First-principles data

Within r2SCAN, Mg on In's site next to a vacancy of P in zinc-blende InP (space group F-43m) (charge +2) is found to have a P Bader charge (mean of 3 atoms, 3.0 Å from defect centre) of -1.12 e, an In Bader charge (mean of 3 atoms, 3.9 Å from defect centre) of 0.76 e, an In Bader charge (mean of 3 atoms, 4.3 Å from defect centre) of 0.83 e, a P Bader charge (mean of 2 atoms, 4.5 Å from defect centre) of -0.81 e, an In Bader charge (mean of 3 atoms, 5.0 Å from defect centre) of 0.82 e and a P Bader charge (mean of 3 atoms, 5.5 Å from defect centre) of -0.81 e.